Simulation summary

At the r²SCAN ΔSCF on r²SCAN+rVV10 geometries level, a surface Si atom (bonded to H and 3 Si, and to B of the adsorbate; 0.5 Å below the adsorbate-free surface's top heavy atom) beside intact adsorbed BH3 on adsorbate-free Si(100) with buckled Si-Si dimers in a p(2×2) arrangement (surface coverage 0.85 nm⁻²) (remark: its lab check passed, but had no case like this; partly dissociated, with a bond stretched by over 18%) shows a core-level Si 2p3/2 binding energy (from the vacuum level of the adsorbate-free surface, calibrated to one measured line) of 104.65 eV, a core-level Si 2p3/2 binding-energy shift (relative to the substrate's own line) of 0.40 eV, an initial-state part of the Si 2p3/2 shift (relative to the substrate's own line) of 0.29 eV and a final-state (screening) part of the Si 2p3/2 shift (relative to the substrate's own line) of 0.11 eV. According to PBEsol ΔSCF on r²SCAN+rVV10 geometries, a surface Si atom (bonded to 3 O, and to N of the adsorbate; 1.0 Å below the adsorbate-free surface's top heavy atom) beside reacted trisilylamine (split into H6NSi2 (on Si) and SiH3 (on O)) on dehydrated amorphous SiO2 surface exposing strained silicon atoms and bearing 1.4 free OH groups per square nanometer (surface coverage 0.69 nm⁻²) (remark: its lab check passed, but had no case like this; one small patch, and a learned potential made the glass; the surface is metastable, as it has a lower form; other products may be lower) has a core-level Si 2p3/2 binding energy (from the vacuum level of the adsorbate-free surface, calibrated to one measured line) of 108.51 eV and a core-level Si 2p3/2 binding-energy shift (relative to the substrate's own line) of -0.06 eV. At the RPBE ΔSCF on r²SCAN+rVV10 geometries level, a surface Si atom (bonded to 4 Ni and Si, and to Cl of the adsorbate; level with the adsorbate-free surface's top heavy atom) beside intact adsorbed BCl3 on clean NiSi(010) (Pnma setting, b the shortest axis) (surface coverage 0.89 nm⁻²) (remark: its lab check passed, but had no case like this; the thin slab distorts; the surface is metastable, as it has a lower form; at best metastable, as a reacted form is lower) shows a core-level Si 2p3/2 binding energy (from the Fermi level, calibrated to one measured line) of 99.94 eV and a core-level Si 2p3/2 binding-energy shift (relative to the substrate's own line) of 0.26 eV.